DFT results

DFT-r2SCAN predicts that Li₂FeGaO₄ (I-42m, tetragonal) has a density of 3.93 g/cm³ and a cohesive energy of 4.77 eV/atom.